First-principles data

Within r2SCAN+rVV10, MnWSb$_7$(BF$_4$)$_7$F$_{36}$ (space group Cmm2) is found to have an atomic volume of 13 Å³/atom.

Within DFT-HSE06, SiB$_2$O$_5$ (space group C2) is found to have a magnetic moment of 0.0 μB per atom.

BaMg$_3$GeN$_4$ (space group P$\bar{1}$) was studied in DFT-r2SCAN, where its magnetic moment equals 0.0 μB per atom.

Within r2SCAN+rVV10, Cu$_4$Pt$_5$IrTe$_{11}$I$_4$ (space group C2/m) is found to have a calculated band gap E$_g$ of 0.0 eV.

Within r2SCAN+rVV10, Li$_3$AsSe$_4$ (space group I$\bar{4}$2m) is found to have a modulus of rigidity (G) of 10 GPa and a Young's modulus of 28 GPa.

CdZnSeS (space group Pna2$_1$) was studied in DFT-r2SCAN, where its modulus of rigidity (G) equals 23 GPa and its Young's modulus equals 60 GPa.

Within DFT-r2SCAN, Ba2LaZr3AsO8 (space group Pmma) is found to have a magnetic moment of 0.0 μB per atom.

SrBi$_2$O$_4$ (space group Pnma) was studied in r2SCAN+rVV10, where its calculated density equals 8.29 g/cm^3, its energy above the convex hull of competing phases equals 10 meV atom⁻¹ and its E$_{coh}$ equals 4.50 eV atom⁻¹. Experimentally, SrBi2O4 (C2/m) has a density of 7.392 g/cm³ (from XRD lattice parameters).